Calculated properties

At the r²SCAN level, Fe₅Mn₂V (space group I4/mmm, No. 139) shows a reflectance (λ = 450 nm) of 54 %, a reflectance (λ = 550 nm) of 54 %, a reflectance (λ = 633 nm) of 57 % and a reflectance (λ = 650 nm) of 57 %. At the r²SCAN level, BiRhY (space group F-43m, No. 216) shows a reflectance (λ = 450 nm) of 39 %, a reflectance (λ = 550 nm) of 34 %, a reflectance (λ = 633 nm) of 38 % and a reflectance (λ = 650 nm) of 38 %. At the r²SCAN level, SnAlZn₂Au₄ (space group R-3m, No. 166) shows a reflectance (λ = 450 nm) of 78 %, a reflectance (λ = 550 nm) of 77 %, a reflectance (λ = 633 nm) of 80 % and a reflectance (λ = 650 nm) of 81 %. At the r²SCAN level, Pt₂ZrY₂ (space group P4/mbm, No. 127) shows a reflectance (λ = 450 nm) of 50 %, a reflectance (λ = 550 nm) of 54 %, a reflectance (λ = 633 nm) of 56 % and a reflectance (λ = 650 nm) of 56 %. At the r²SCAN level, Al₃Ir₂NiZrHf₂ (space group Amm2, No. 38) shows a reflectance (λ = 450 nm) of 54 %, a reflectance (λ = 550 nm) of 52 %, a reflectance (λ = 633 nm) of 51 % and a reflectance (λ = 650 nm) of 52 %. At the r²SCAN level, Rh₂MoZr₃ (space group P-3m1, No. 164) shows a reflectance (λ = 450 nm) of 54 %, a reflectance (λ = 550 nm) of 53 %, a reflectance (λ = 633 nm) of 58 % and a reflectance (λ = 650 nm) of 59 %. According to r²SCAN, Zn₂Cu₇Y₃ (space group R-3m, No. 166) has a reflectance (λ = 450 nm) of 53 %, a reflectance (λ = 550 nm) of 63 %, a reflectance (λ = 633 nm) of 70 % and a reflectance (λ = 650 nm) of 71 %. At the r²SCAN level, Ni3IrGe2 (space group Pmc21) shows a reflectance (λ = 450 nm) of 49 %, a reflectance (λ = 550 nm) of 52 %, a reflectance (λ = 633 nm) of 54 % and a reflectance (λ = 650 nm) of 54 %. At the r²SCAN level, Ru₅VTa₄ (space group P4/mmm, No. 123) shows a reflectance (λ = 450 nm) of 58 %, a reflectance (λ = 550 nm) of 55 %, a reflectance (λ = 633 nm) of 53 % and a reflectance (λ = 650 nm) of 53 %. At the r²SCAN level, BaLaMg6 (space group Amm2) shows a reflectance (λ = 450 nm) of 55 %, a reflectance (λ = 550 nm) of 62 %, a reflectance (λ = 633 nm) of 67 % and a reflectance (λ = 650 nm) of 67 %. According to r²SCAN, Pt₂PdSr₂ (space group Immm, No. 71) has a reflectance (λ = 450 nm) of 44 %, a reflectance (λ = 550 nm) of 40 %, a reflectance (λ = 633 nm) of 42 % and a reflectance (λ = 650 nm) of 43 %. According to r²SCAN, Pd₂Mg₅Y (space group Immm, No. 71) has a reflectance (λ = 450 nm) of 65 %, a reflectance (λ = 550 nm) of 71 %, a reflectance (λ = 633 nm) of 76 % and a reflectance (λ = 650 nm) of 76 %.